Calculated properties

Compound & Space group & Case & Method & Remark & Result \\
\hline
TiTaMn$_4$ & P$\bar{3}$m1, No. 164 & - & SevenNet-0 (machine-learned potential) & - & elastic constant C44 32.68 GPa; Poisson's ratio (Hill average) 0.413; longitudinal speed of sound in a polycrystal 5.125 km/s; transverse speed of sound in a polycrystal 1.975 km/s; elastic Debye temperature 283.9 K \\
ordered NbAl$_{0.5}$Ga$_{0.5}$ & F222, No. 22 & - & DFT (LDA) & - & computed band gap 0.0 eV \\
In$_2$Se$_5$ & Cc, No. 9 & uniaxial strain ε = -1% along [100] & r2SCAN+D3(BJ) & - & longest distance from In to its first shell of neighbours 2.737 Å; mean transverse strain 0.249 % \\
PtNi$_6$Ge & P$\bar{6}$m2, No. 187 & FM state & DFT (LDA) & - & density of states within about 0.2 eV of the Fermi level 1.627 states/eV per atom; spin polarisation near the Fermi level -25.52 %; largest spin moment on one atom 0.215 μB \\
Ni$_2$CoAl$_4$ & P4/mmm, No. 123 & - & DFT-r2SCAN & - & transverse speed of sound in a polycrystal 4.181 km/s; elastic Debye temperature 586.1 K \\
Ca2Ta2O7 & Fd-3m & - & DFT-HSE06 & - & computed smallest direct gap 3.769 eV \\
B2 YPd & - & - & DFT-PBEsol & - & volume 21 Å³ per atom \\
InSbSSe2 & P3m1 & - & PET-OMAD-S+D3(BJ) (machine-learned potential) & - & bulk modulus 54 GPa \\
CoIn$_2$TiO$_6$ & R3, No. 146 & - & DFT-r2SCAN & doubtful & hole mass (harmonic mean over directions) 4.398 m_e \\
Cu$_8$Ge & I4/mmm, No. 139 & - & AM05 & doubtful: it includes the strain energy of another functional's geometry & formation energy 0.0 eV per atom \\
B20 PtAl & P213 & -0.8% uniaxial strain along [001] & SCAN & - & density of states within about 0.2 eV of the Fermi level 0.183 states/eV per atom \\
Pt$_7$Ni$_5$ & Pmm2, No. 25 & +2% (010) biaxial strain, out-of-plane dimension fixed & HSE12 & - & net magnetic moment 0.6 μB per atom \\